Ba2GeTe2Se2 (space group P21/m)
functional: HSE
theoretical band gap: 1.55 eV